Computed values

Within detailed balance with unit sticking on RPBE//rev-vdW-DF2, C2H4 adsorbed on W(110) (remark: the same calculation in rev-vdW-DF2 missed its lab check on binding energies) is found to have a log10 of the desorption rate constant in s⁻¹ (200 °C) of 5.6, a log10 of the desorption rate constant in s⁻¹ (300 °C) of 7.6 and a log10 of the desorption rate constant in s⁻¹ (400 °C) of 9.0.
Sb substitutional for Si at the C11b WSi2 (211) twin boundary (X_Si substitutional at the GB, distance to GB plane 1.2 Å, one X atom per 0.85 nm²) was studied in r2SCAN meta-GGA (remark: not checked against measurements), where its segregation energy from a substitutional site in bulk WSi2 (negative if bound) equals -0.46 eV.
Within transition-state theory on HSE06-D3(BJ)//r2SCAN+rVV10 with a ωB97M-V cluster correction, the etch step (*N)2(*NH)GeF + HCl(g) → (*N)2GeClF···*NH2 (HCl adding across the Ge-N back bond (to *NH); Ge in place of the reacting Si atom) on NH2/NH-terminated β-Si3N4(0001) (6.0 NH2/nm², 6.0 NH/nm²) (lateral cell size: 1.50 nm²) (remark: r2SCAN+rVV10 missed its lab check on barriers; a higher saddle may lie on the way; a proton is already shared or passed in the adsorbed state) is found to have a log10 of the rate constant of crossing the barrier in s⁻¹ (from the adsorbed state, 25 °C) of -6.9, a log10 of the rate constant of crossing the barrier in s⁻¹ (from the adsorbed state, 250 °C) of 1.7 and a log10 of the rate constant of crossing the barrier in s⁻¹ (from the adsorbed state, 600 °C) of 6.3.
A Si atom (in C3H9OSi; bonded to O and 2 C, and to O of the surface) of reacted SiMe3(OMe) (split into C3H9OSi (on Al and O) and CH3 (on Al)) on bare alpha-Al2O3 (0001) (surface coverage 0.73 nm⁻²) was studied in r2SCAN ΔSCF on r2SCAN+rVV10 geometries (remark: not checked against measurements; other products may be lower), where its core-level Si 2p3/2 binding-energy shift (relative to Si bonded to O and 3 C in gaseous SiMe3(OMe)) equals 0.92 eV, its initial-state part of the Si 2p3/2 shift (relative to Si bonded to O and 3 C in gaseous SiMe3(OMe)) equals 1.81 eV and its final-state (screening) part of the Si 2p3/2 shift (relative to Si bonded to O and 3 C in gaseous SiMe3(OMe)) equals -0.89 eV.
the gas-phase dissociation W(CO)5(NH3)⁺ → W(CO)5⁺ + NH3 was studied in ωB97M-V//ωB97X-D3(BJ) (remark: not checked against measurements; far from the other functionals), where its dissociation energy at 0 K equals 2.14 eV.
an extra Al atom in amorphous HfSiO4 (charge +1, mean over cells) was studied in HSE06 on r2SCAN geometries (remark: not checked against measurements; a learned potential made the glass), where its barrier to migrate 10 Å from its lowest site equals 2.54 eV.
Within PBE0-D3(BJ)//ωB97X-D3(BJ), the ionizing collision of an electron with a free SbHCl2 molecule producing SbHCl + Cl⁺ + 2e (remark: not checked against measurements) is found to have a thermochemical threshold energy at 0 K of 16.26 eV.
the reaction SiHCl3* → SiHCl2* + Cl* on Si-terminated C49-TiSi2(021) (axes a < c < b) was studied in r2SCAN+rVV10//rev-vdW-DF2 (remark: not checked against measurements), where its reaction energy (each species adsorbed separately) equals -1.36 eV.
Within r2SCAN meta-GGA, an O atom (bonded to 1 In and 3 Zn; 2.57 Å from the defect) at an O vacancy (charge 0; the missing O was bonded to 2 In and 1 Zn; nearest metals Zn at 1.7 Å, In at 1.9 Å, In at 2.4 Å, Zn at 2.9 Å and Zn at 3.1 Å) in amorphous InGaZnO4 (cooled at 270 K/ps) (remark: not checked against measurements; a learned potential made the glass; with the core hole its sign may differ) is found to have an initial-state O 1s binding-energy shift (relative to its element's mean in the defect-free film) of 0.43 eV and an initial-state O 1s binding-energy shift (relative to the same atom without the defect) of 0.47 eV.
A C atom (bonded to 3 H and N; one of 6 alike) of gaseous (tert-butyl)tris(dimethylamido)tin (Sn(tBu)(NMe2)3) (isolated molecular species) was studied in PBEsol ΔSCF on r2SCAN+rVV10 geometries, where its core-level C 1s binding energy (from the vacuum level, calibrated to one measured line) equals 290.86 eV and its core-level C 1s binding-energy shift (relative to C bonded to 4 H in gaseous CH4) equals 0.02 eV.
Intact adsorbed CH2 on (2×1)-reconstructed Si(100) surface with each dimer atom capped by one H (surface coverage 0.85 nm⁻²) was studied in r2SCAN on r2SCAN+rVV10 geometries (remark: at best metastable, as a reacted form is lower; a bond of the surface opens), where its shift of the vacuum level by the adsorbate (relative to the adsorbate-free surface) equals 0.07 eV.
The γ-line for a rigid shift of 1/2[1-10] on the (110) plane of ZrN (zirconium nitride) (space group Fm-3m, #225) was studied in LDA on r2SCAN geometries (remark: not checked against measurements), where its unstable stacking fault energy (relaxed only along the normal) equals 1614 mJ/m².